Calculated properties

HSE06 gives Mg on Al's site next to Y on Al's site in alpha-Al2O3 (space group R-3c) (charge +2, spin 3/2, about C1 symmetry, nucleus: Y with 8 O at 2.07 to 3.00 Å, part of the defect, 3.05 Å from the atom with the most spin) (remark: the isotropic part lacks core polarization) an A_iso(⁸⁹Y) of -7.07 MHz and an axial component b of the ⁸⁹Y hyperfine tensor (where A∥ = a + 2b) of -1.32 MHz.